{"compound": "Sn2AgCo9", "space_group": "P-3m1", "method": "HSE", "theoretical band gap [eV]": 0.00}
{"compound": "PbCoGdSi2", "space_group": "Aem2", "method": "PBEsol+U+SOC", "theoretical band gap [eV]": 0.00}
{"compound": "CrPt2Al", "space_group": "P4/mmm", "method": "r²SCAN+SOC", "theoretical band gap [eV]": 0.00}
{"compound": "CCl3F3Si", "space_group": "C2/m", "system": "under 1 GPa pressure", "method": "DSH", "theoretical band gap [eV]": 10.57}
{"compound": "ordered Ga0.5Al0.5Se", "space_group": "P-6m2", "system": "(0001) biaxial strain, ε = -3%", "method": "rMGGAC", "theoretical band gap [eV]": 1.96}
{"compound": "FeNi6Ge", "space_group": "P4/mmm", "system": "+0.8% uniaxial strain along [001]", "method": "DFT-LDA", "theoretical band gap [eV]": 0.00}
{"compound": "Ni4La2GeSb3", "space_group": "P-4m2", "method": "DFT-LDA", "theoretical band gap [eV]": 0.00}
{"compound": "CoLaH5", "space_group": "Immm", "method": "MS2", "theoretical band gap [eV]": 0.00}
{"compound": "AlCsS2", "space_group": "C2/c", "system": "uniaxial [010] strain of -0.75%", "method": "HSE", "theoretical band gap [eV]": 4.52}
{"compound": "BiSrO3", "space_group": "P21/c", "system": "(010) biaxial strain, ε = -1.5%", "method": "M06-HF", "theoretical band gap [eV]": 6.47}
{"compound": "Zn4Li3Mn", "space_group": "P4/mmm", "system": "same cell size and shape as MnAg3Zn4", "method": "TPSS", "theoretical band gap [eV]": 0.00}
{"compound": "Cu2Au8Mn", "space_group": "C2/m", "system": "+1.5% biaxial strain in (100), no Poisson relaxation", "method": "HSEsol", "theoretical band gap [eV]": 0.00}
{"compound": "CuPt3Co3", "space_group": "Cm", "system": "+4.5% shear deformation between [001] and [010]", "method": "HSE", "theoretical band gap [eV]": 0.00}
{"compound": "Mo3ZrSe6Te2", "space_group": "P3m1", "method": "HSE", "theoretical band gap [eV]": 0.00}
{"compound": "SnZnPb2S4", "space_group": "R-3m", "system": "same cell size and shape as Pb2CdSnS4", "method": "GGA-PBEsol", "remark": "doubtful: the gap is so narrow that the bands may be crossed or inverted", "theoretical band gap [eV]": 0.05}
{"compound": "C26H26S2", "space_group": "P-1", "system": "under 2 GPa pressure", "method": "HSE06+D3(BJ)", "remark": "doubtful: the cell isn't fully relaxed", "theoretical band gap [eV]": 2.97}